Computed values

Calculations on monoclinic K2Te4Ti3 [C2/m] with r2SCAN+rVV10 (remark: the magnetic order is undecided) yield a largest atom-resolved magnetic moment of 1.26 μB, a saturation magnetic polarisation Js of 0.00 T and an absolute spin polarisation at the Fermi level of 0.00 %. With r2SCAN+rVV10, we obtain for the (110) surface of K2BaSiTe4 [I-42m] an ionization potential of 3.45 eV. With r2SCAN+rVV10, we obtain for tetragonal BeSe4Zn3 [I-42m] a heat of formation of -0.85 eV per atom. Calculations on the (110) surface plane of cubic NNi3Zn [Pm-3m] (spin polarisation off) with DFT (r2SCAN) yield a surface energy of 1.98 J/m². With r2SCAN+U, we obtain for rhombohedral CoGaLa2O6 [R-3] a computed smallest valence-to-conduction band separation at the same k-point of 2.42 eV. Calculations on rhombohedral Co3CuGa4 [R3] with r2SCAN+rVV10 yield a K0 of 157 GPa. Calculations on the (100) surface of Na2AuAs [Cmcm] with DFT (r2SCAN) yield a surface energy of 0.42 J/m². With r2SCAN+rVV10, we obtain for a neutral missing Te atom in tetragonal InKTe2 [I4/mcm] a net magnetic moment of the vacancy supercell relative to the pristine supercell of 0.00 μB. With DFT (r2SCAN), we obtain for the (001) surface of Ta2Os5Ga2 [Cmcm] a surface energy of 2.53 J/m². With r2SCAN+rVV10, we obtain for ZnInO(PO4) [Pnma] an atomic volume of 11.9 Å³/atom. Calculations on Cu18Au6TlTe [Cmcm] with DFT (r2SCAN) yield a heat of formation of -0.04 eV per atom. Measurements on Ta2C (cph metal sublattice) find a formation enthalpy of -210 kJ/mol (298 K). With DFT (r2SCAN), we obtain for Ta2C [R-3m] a heat of formation of -0.53 eV per atom. With r2SCAN+rVV10, we obtain for the (11-20) surface of Y2Zr2O6ClF [R3m] a surface energy of 1.33 J/m². Calculations on Cu(BF4)F2 [C2/m] with r2SCAN+rVV10 yield a magnetic moment of 0.00 μB per atom. With r2SCAN+rVV10, we obtain for the (10-13) surface plane of hexagonal B6ErHfHo [P6mm] a surface energy of 2.59 J/m². Calculations on rhombohedral Mo2N11NaSc2Ti6 [R-3m] with DFT (r2SCAN) yield a shear modulus of 161 GPa and a tensile modulus of 397 GPa.